Simulation summary

We ran r2SCAN + transition-state theory on interstitial H in amorphous InGaZnO4 (168-atom sample no. 8) (remark: a learned potential made the glass; not checked against measurements) and found that its ratio of proton to deuteron diffusion coefficients at 100 °C is 2.7, its ratio of proton to deuteron diffusion coefficients at 200 °C is 2.0, its ratio of proton to deuteron diffusion coefficients at 300 °C is 1.8 and its ratio of proton to deuteron diffusion coefficients at 400 °C is 1.7.